Compound, Symmetry, Theory, Magnetic moment [μB/atom]
Rb3Au7, Cmmm, PBE, 0.00